Computed values

Within optB88-vdW, monoclinic Au₄H₄SeS₃ in Cm (-2.4% biaxial strain in the (100) plane) is found to have a theoretical direct band gap of 1.531 eV.
Within PBEsol, orthorhombic Ni₂CuAl₃ in Cmmm (at 10 GPa) is found to have a lowest q = 0 optical phonon frequency ν_opt (minus sign if imaginary) of 90.22 cm⁻¹.
rhombohedral PbBrI in R-3m (-2% biaxial strain in the (0001) plane) was studied in HSE06+D3, where its strain perpendicular to the (0001) plane equals 2.137 %.
hexagonal Pt₂Cu₃Al₃ in P-62m was studied in HSE12s, where its DOS near E_F (about ±0.2 eV) equals 0.223 states/eV per atom.